According to harmonic transition-state theory on rev-vdW-DF2, the reaction SiH4* + F* → SiH3* + HF* on Mo(111) (remark: this method missed its lab check on barriers; the barrier may be far too high, as the path may not begin at the reactant's lowest pose; probably too high; only an estimate, as no saddle converged) has a log₁₀(k1/s⁻¹), forward step, per site with θ = 1 for each adsorbed reactant, T = 200 °C of 7.8, a log₁₀(k1/s⁻¹), forward step, per site with θ = 1 for each adsorbed reactant, T = 300 °C of 8.7, a log₁₀(k1/s⁻¹), forward step, per site with θ = 1 for each adsorbed reactant, T = 400 °C of 9.3 and a log10 of the site-normalized backward rate constant in s⁻¹ at unit coverages, 300 °C of 7.3. At the PBEsol on r2SCAN geometries level, substitutional Zr solute on the In site at a coherent (111) twin boundary in indium monoarsenide [F-43m] (a rotation twin, charge +1) (remark: not checked against measurements) shows a dopant segregation energy at the site closest to the fault plane, taken from the side of the polar fault with the lower dopant energy, negative values meaning segregation is favored of -0.074 eV. At the PBE0-D3(BJ) level, gaseous HfEt3 shows a Hf-C bond length (central atom to ligand) of 2.184 angstrom, an intrinsic atomic orbital partial charge on the central hafnium of 1.11 e and a q_Bader(Hf), central atom of 1.71 e. According to B2GP-PLYP-D3(BJ)//ωB97X-D3(BJ), the splitting of a free CBrI3 molecule into neutral CBrI2 and I fragments (remark: not checked against measurements) has a BDE(0 K) of 1.68 eV. According to r2SCAN meta-GGA, Cr_i migration in ordered Hf0.5Zr0.5O2 [Pc] (an ordered alloy, path: the lowest for long-range travel along one line, charge +3) (remark: a rival form or path lies close; the supercell may bias an open shell's anisotropy; not checked against measurements) has an Em(ΔV/V0 = -1.5%, hydrostatic strain) of 3.317 eV, an Em(ΔV/V0 = +1.5%, hydrostatic strain) of 3.456 eV, a migration barrier Em (ε_biaxial = -2%, (001) plane) of 3.246 eV, a migration barrier Em (ε_biaxial = +2%, (001) plane) of 3.573 eV, a migration energy at -1% strain under uniaxial stress along [100] of 3.334 eV and a migration energy at +1% strain under uniaxial stress along [100] of 3.449 eV. At the HSE06-D3(BJ)//r2SCAN+rVV10 level, the reaction BH3(g) → BH2* + H* (dissociative adsorption) at the two atoms of one dimer (bare Ge and bare Ge) on clean (2×1)-reconstructed Si0.5Ge0.5(001) under −2.0% epitaxial strain, matched to Si (2.36 nm² cell) (remark: not checked against measurements; one random arrangement of the alloy) shows an E_ads before reaction (negative = bound) of -1.42 eV and a reaction energy relative to the separated reactants of -1.39 eV. At the RPBE ΔSCF on r2SCAN+rVV10 geometries level, a C atom (bonded to 3 H and C) of intact adsorbed SiMe3(OEt) on bare Ru(0001) (coverage 0.99 per nm²) (remark: its lab check passed, but had no case like this; at best metastable, as a reacted form is lower) shows an EB(C 1s) (EF = 0, calibrated to one experimental line) of 284.75 eV. According to HSE06 on r2SCAN geometries, a Ga atom (bonded to 4 O at 1.83 to 1.89 Å) (the lower in coupling of 2 such) in amorphous InGaZnO4 with a low mass density of 5.24 g cm⁻³ (defect-free, quenched sample 4) (remark: such values missed their lab check; a learned potential made the glass) has a C_Q(⁷¹Ga) of -8.7 MHz. At the r2SCAN+rVV10 level, the reaction MoCl5 → MoCl4* + Cl* at a full inhibitor layer of butanal (bound by butanal → C4H7O* + H*; 3.8 per nm²), less one molecule per cell, on bare C54-TiSi2(001) slab (1.57 nm² cell) (remark: not checked against measurements; other bonds change too; the inhibitors move aside, over an unknown barrier; the slab has a lower form) shows a reaction energy to the adsorbed products, relative to the separated reactants of -3.93 eV. At the r2SCAN+rVV10 level, HfCp(NMe2)3 adsorbed on bare TiN(100) (coverage 0.86 per nm², intact) shows a Bader net charge on the adsorbed molecule or its fragments of -0.28 e and an adsorbate-induced work function change of -0.34 eV. At the transition-state theory on optB88-vdW//r2SCAN+rVV10 level, the reaction HfCp(NMe2)3 → Hf(C5H5)(NMe2)2* + NMe2* (HfCp(NMe2)3 = (cyclopentadienyl)tris(dimethylamido)hafnium) at a full inhibitor layer of HCOOH (bound by HCOOH → CHO2* + ½ H2; 6.7 per nm²) on pristine Cu(111) (1.48 nm² cell, gas at 10 Pa) (remark: not checked against measurements; a lower path may exist; a surface atom is drawn up, over an unknown barrier; from a constrained structure, not a true saddle; the inhibitors move aside, over an unknown barrier; with estimated vibrations) shows a log10[k(250 °C)/s⁻¹] for the adsorbed precursor state reacting of -8.3. At the ωB97M-V/SMD//B3LYP-D4 level, the aqueous cleavage of the Si-O bond of Si(OH)3-OSi(OH)3 (a cluster model of SiO2) by acetic acid (3 further explicit waters, etchant at 1 mol/L, associative path) (remark: this method missed its lab check) shows a gas-phase electronic contribution to ΔG‡ at 25 °C of -23.6 kJ/mol, an implicit solvation contribution to the free energy barrier at 25 °C of 25.6 kJ/mol, a ΔZPVE term in ΔG‡ (25 °C) of 11.2 kJ/mol, a thermal correction to ΔH‡ at 25 °C (ZPE not included) of -4.1 kJ/mol and a ΔG‡ − ΔH‡ at 25 °C (entropic term, −TΔS‡) of 63.7 kJ/mol.